crystal, space group, theory, result
hexagonal LuGaO3, "P63/mmc, hexagonal", HSE06 hybrid DFT, calculated band-gap energy 4.24 eV
C12H30N2O7, R3, r2SCAN+rVV10 shifted to the HSE06 gap, direct optical absorption onset E_onset at 1 μm⁻¹ 6.65 eV; calculated absorption onset relative to the band gap 0.06 eV; direct optical absorption onset E_onset at 10 μm⁻¹ 7.08 eV; α_direct at λ = 589 nm 0.00 per μm; ideal solar cell efficiency for a 0.5 μm thick absorber with direct absorption only 0.0 %
PaON, Pnma, r2SCAN meta-GGA, energy separation between the two highest valence bands 0.00 eV
hexagonal SrMg6In4, "P-6m2, hexagonal", r2SCAN meta-GGA, NN Mg–In separation 2.89 Å; NN Sr–In separation 3.70 Å
La4RhPtTe2, P2/m, r2SCAN+rVV10, NN La–Rh separation 2.92 Å; NN La–Pt separation 2.98 Å; NN La–Te separation 3.28 Å
Cu2HgSiTe3Se, Cm, r2SCAN+rVV10, ratio of bulk modulus to shear modulus 2.48; longitudinal wave speed cL 3.74 km/s; shear wave velocity 1.92 km/s; mean sound velocity vm 2.15 km/s; θD 215 K; minimal lattice thermal conductivity (k_min) 0.48 W/mK
orthorhombic Y3AlC3, "Pmma, orthorhombic", r2SCAN+rVV10, "CIE 1976 lightness 70; CIELAB a* 1; CIELAB b* (+ yellow, − blue) 1; C*ab 1"
cubic Ba2Rh3O9, "I23, cubic", r2SCAN meta-GGA, barium 5p occupation number per atom 5.9; mean energy of the filled barium 5p states measured from the Fermi level -11.27 eV; rhodium 4d occupation number per atom 6.8; mean energy of the filled rhodium 4d states measured from the Fermi level -3.80 eV; oxygen 2p occupation number per atom 4.9; mean energy of the filled oxygen 2p states measured from the Fermi level -3.35 eV
hexagonal Pd6AuSb, "P-6m2, hexagonal", r2SCAN meta-GGA, energy width ΔE of the hyperbolic window 0.00 eV; average interband ε₂ between 800 and 2500 nm 62
LaAg2PuO2Te2, P4mm, r2SCAN meta-GGA, atomic volume 21.8 Å³/atom
hexagonal SrPt3Si2, "P63/mmc, hexagonal", r2SCAN meta-GGA, N_4d(EF) of Sr in states/(eV·Sr atom) 0.42; N_5d(EF) of Pt in states/(eV·Pt atom) 0.26; N_3p(EF) of Si in states/(eV·Si atom) 0.36
orthorhombic Y3IrO, "Cmcm, orthorhombic", r2SCAN meta-GGA, elastic constant C11 153 GPa; elastic constant C12 66.0 GPa; elastic constant C13 81.5 GPa; elastic constant C22 161 GPa; elastic constant C23 77.6 GPa; elastic constant C33 166 GPa
rhombohedral K4CeY3S8, "R-3m, rhombohedral", r2SCAN+rVV10, NN Y–S separation 2.76 Å; NN Ce–S separation 2.84 Å; NN K–S separation 3.13 Å
trigonal Cs3BaNi2F9, "P-3m1, trigonal", r2SCAN+U, electron eff. mass (ab plane) 14 m_e; c-axis electron effective mass 25 m_e
tetragonal ZrPt2Ag, "P4/mmm, tetragonal", r2SCAN meta-GGA, "CIE 1976 lightness 78; CIELAB a* -6; CIELAB b* (+ yellow, − blue) 3; C*ab 7"
cubic Mg6CrO8, "Fm-3m, cubic", r2SCAN+U, net magnetization 0.16 T